DFT results

At the PBEsol + Landauer transport level, Ag substituting for Al at the Σ3 (111)[1-10] symmetric tilt grain boundary in CsCl-type RuAl (6.49 solute atoms per nm²) (remark: the same calculation in r2SCAN missed its lab check on pure metals' clean boundaries; may not be converged) shows a specific resistance added to the clean boundary's of -0.68 fΩ m², a specific resistance of 0.813 fΩ m², a mean electron reflection probability of 53.0 % and a Landauer conductance per area of 0.6519 ×10¹⁵ S/m². According to LAK + Landauer transport, tungsten at a Σ7 (321)[1̄11] symmetrical tilt grain boundary in face-centered cubic copper (occupying Cu lattice sites, 4.18 solutes per nm²) (remark: the same calculation in r2SCAN missed its lab check on pure metals' clean boundaries; may not be converged) has a specific resistance added to the clean boundary's of 0.776 fΩ m², a specific resistance of 0.938 fΩ m², a mean electron reflection probability of 51.7 % and a Landauer conductance per area of 0.5514 ×10¹⁵ S/m².